compound; space group; functional; result; lab value
tetragonal W2RhAl5; P4/mmm, tetragonal; PET-MAD-S 1.6 (machine-learned potential); "isotropic shear modulus μ (Hill approximation) 79.67 GPa; modulus of elasticity (Hill average) 206.0 GPa; elastic modulus C11 252.5 GPa; elastic modulus C12 154.3 GPa; elastic modulus C13 95.82 GPa; elastic modulus C33 295.8 GPa"; -
Ru4AlSi3; Im-3m; PET-OMAD-S (machine-learned potential); "isotropic shear modulus μ (Hill approximation) 113.6 GPa; modulus of elasticity (Hill average) 293.7 GPa; frequency of the highest optical mode at Γ in the computed cell 367.0 cm-1; Voigt-Reuss-Hill Poisson ratio ν_VRH 0.293; longitudinal sound speed in the polycrystalline material 6.708 km s⁻¹; S-wave velocity of the polycrystalline material 3.628 km s⁻¹"; -
trigonal CaSr2Bi2; P-3m1, trigonal; PBEsol; "isotropic shear modulus μ (Hill approximation) 13.01 GPa; modulus of elasticity (Hill average) 34.16 GPa; elastic modulus C11 48.47 GPa; elastic modulus C12 26.77 GPa; elastic modulus C13 20.35 GPa"; -
tetragonal potassium tetrafluoroaurate; I4/mcm, tetragonal; PET-OMAD-S (machine-learned potential); "isotropic shear modulus μ (Hill approximation) 9.75 GPa; modulus of elasticity (Hill average) 25.53 GPa; elastic modulus C11 29.53 GPa; elastic modulus C12 16.40 GPa; elastic modulus C13 18.12 GPa; elastic modulus C33 39.73 GPa"; -
rock-salt magnesium selenide; -; PBEsol; "isotropic shear modulus μ (Hill approximation) 44.53 GPa; modulus of elasticity (Hill average) 108.9 GPa; elastic modulus C11 127.8 GPa; elastic modulus C12 34.30 GPa; elastic modulus C44 43.11 GPa"; -
cubic cesium hafnium iodide; Fm-3m, cubic; r²SCAN; "isotropic shear modulus μ (Hill approximation) 5.69 GPa; modulus of elasticity (Hill average) 14.38 GPa; elastic modulus C11 15.26 GPa; elastic modulus C12 7.60 GPa; elastic modulus C44 7.42 GPa"; -
tetragonal Cs2HgO2; I4/mmm, tetragonal; PBEsol; "isotropic shear modulus μ (Hill approximation) 9.39 GPa; modulus of elasticity (Hill average) 24.98 GPa; elastic modulus C11 29.42 GPa; elastic modulus C12 16.17 GPa; elastic modulus C13 21.57 GPa"; -
MgO; Fm-3m; PBEsol; "isotropic shear modulus μ (Hill approximation) 127.6 GPa; modulus of elasticity (Hill average) 303.0 GPa; elastic modulus C11 300.5 GPa; elastic modulus C12 91.72 GPa; elastic modulus C44 146.0 GPa; frequency of the highest optical mode at Γ in the computed cell 540.6 cm-1"; shear modulus 130.3 GPa (periclase, 298 K), Young's modulus 310 GPa (ceramic, typical value), C11 286 GPa (periclase, single crystal, 298 K), C12 95.1 GPa (periclase, single crystal, 298 K), C44 155 GPa (periclase, single crystal, 298 K, adiabatic)